[PBEsol] Cs3TeO4F [P-43m]: Poisson's ratio (Hill) = 0.329, speed of sound (longitudinal, polycrystalline) = 2.843 km s⁻¹, v_t (polycrystal) = 1.435 km s⁻¹, θ_D from elastic constants = 162.5 K
[HSE06] Ba2NiSeO6 [Fm-3m] (remark: not the ground state): Poisson's ratio (Hill) = 0.268, speed of sound (longitudinal, polycrystalline) = 5.899 km s⁻¹, v_t (polycrystal) = 3.321 km s⁻¹, θ_D from elastic constants = 474.6 K